| formula | space group | system | theory | remark | result |
|---|---|---|---|---|---|
| tetragonal ordered NbW0.8Mo0.2 | P4/mmm, tetragonal | - | r²SCAN | - | elastic constant C33 385.2 GPa; elastic constant C44 51.49 GPa; Poisson's ratio (Voigt–Reuss–Hill average) 0.363; longitudinal wave speed c_L in a polycrystal 5.108 km s⁻¹; isotropic aggregate V_S 2.369 km s⁻¹; Debye temperature (elastic) 310.1 K |
| rhombohedral Sn3Te4 | R-3m, rhombohedral | - | rVV10 | - | atomic volume 34.1 Å³/atom |
| cubic Au3Sn | Fm-3m, cubic | - | HSE | - | atomic volume 19.2 Å³/atom |
| monoclinic sodium pyrosilicate | C2/m, monoclinic | - | GW (G0W0 from r2SCAN) | - | calculated minimum direct band gap 5.135 eV |
| trigonal CoNi8CuSn2 | P3m1, trigonal | - | r2SCAN+rVV10 | - | net spin moment 0.34 μ_B/atom |
| tetragonal NiCo3Al4 | P4/mmm, tetragonal | - | GGA-PBEsol | - | bulk modulus 187 GPa |
| trigonal Hf3SSe5 | P31m, trigonal | - | MACE-MPA-0+D3(BJ) (machine-learned potential) | - | elastic constant C44 14.39 GPa; Poisson's ratio (Voigt–Reuss–Hill average) 0.193 |
| tetragonal Co3Pt | I4/mmm, tetragonal | -3% uniaxial strain along [001] | GGA-PBEsol | - | net spin moment 1.37 μ_B/atom |
| tetragonal C4H12Br2CuN20 | P4nc, tetragonal | - | r2SCAN-L | - | maximum local spin moment 0.633 Bohr magnetons |
| monoclinic C5H8O3 | C2/c, monoclinic | - | DD-r2SCANH | - | calculated E_gap 11.04 eV |
| Al3B4N7 | R3m | +0.5% uniaxial strain along [11-20] | r²SCAN | - | calculated E_gap 3.66 eV |
| MnRh3Ga2 | P-3m1 | spins up-down-up-down | WC | - | net spin moment 0.00 μ_B/atom |
| TaTi3P2 | I4mm | - | r2SCAN+SOC | - | ΔH_f -1.02 eV atom⁻¹ |
| rhombohedral Ba2TlNbO6 | R-3, rhombohedral | - | HSE | - | conduction-band effective mass 0.35 m_e |
| trigonal PtAu2InBi | P3m1, trigonal | - | MACE-MPA-0 (machine-learned potential) | - | elastic constant C11 63.82 GPa; elastic constant C12 76.29 GPa; elastic constant C13 47.11 GPa; elastic constant C33 64.76 GPa; elastic constant C44 -7.73 GPa |
| half-Heusler MgPtSn | - | - | HSE | without LO-TO splitting | top zone-centre optical mode 242 cm-1 |
| rhombohedral In2Ga3Al2P7 | R3m, rhombohedral | -1.5% uniaxial strain along [1-100] | MACE-MPA-0 (machine-learned potential) | - | strain energy 1.643 meV/atom; uniaxial tensile stress (negative in compression) -1.551 GPa |
| rock-salt BaO | Fm-3m | +1.5% shear strain between [001] and [110] | GGA-PBEsol | doubtful | directionally averaged hole effective mass (harmonic mean) 0.980 m_e |
| Na2CO3 | P63/mmc | -1.5% biaxial strain in the (0001) plane | evGW@r2SCAN | - | calculated E_gap 7.19 eV |
| orthorhombic PdAgCuS4 | Imma, orthorhombic | - | WC | doubtful: the average over energy may be far from the value at the Fermi level itself, and can even change the other way | DOS within ~0.4 eV of E_F 0.502 states/eV per atom |
| orthorhombic Co3PtPdNi7 | Pmmm, orthorhombic | - | EAM (force field) | without LO-TO splitting | top zone-centre optical mode 304 cm-1 |
| monoclinic ZrTaSnSe6 | Cm, monoclinic | on the lattice of ZrTaSnS6 | rVV10 | - | DOS within ~0.2 eV of E_F 0.255 states/eV per atom; G_H 34.96 GPa; Young's modulus E in the Hill approximation 90.39 GPa; Poisson's ratio (Voigt–Reuss–Hill average) 0.293 |
| monoclinic Sr6TeS4Se | C2/m, monoclinic | at 0.5 GPa | GGA-PBEsol | - | atomic volume 28.4 Å³/atom |
| rhombohedral Y2CoCrO6 | R-3, rhombohedral | - | GGA-PBEsol | - | G_H 82.30 GPa; Young's modulus E in the Hill approximation 218.2 GPa; elastic constant C11 356.8 GPa; elastic constant C12 188.2 GPa; elastic constant C13 135.7 GPa; elastic constant C33 277.0 GPa |